DFT results

Crystal; Case; Functional; Remark; Barrier height from the adsorbed reactant to the transition state [eV]
elementary step MoCl4* → MoCl3* + Cl* on B-covered Mo(110) with 23.2 preadsorbed B atoms per nm²; 1.12 nm² cell; r2SCAN+rVV10//rev-vdW-DF2; "the same calculation in rev-vdW-DF2 missed its lab check on clean surfaces' barriers; an adsorbed state may be short-lived; the barrier may be too low, as DFT didn't follow the whole path"; 0.98
formation of adsorbed 1,3-cyclohexadiene and H* from cyclo[CH2CH2CH2CHCHCH]* on Ru(10-11); chd: 1,3-cyclohexadiene; RPBE//rev-vdW-DF2; -; 0.07